Calculated properties

Within ωB97M-V//r²SCAN+rVV10, the reaction Ni* + 2 F* + 2 SiI4(g) → Ni vacancy + NiI2(g) + 2 SiFI3(g) at a top Ni atom (originally bonded to 5 F) on NiF2(110) slab (1.20 nm² surface cell) (remark: r2SCAN+rVV10 missed its lab check on which materials etch) is found to have an overall reaction energy per atom removed of 3.02 eV.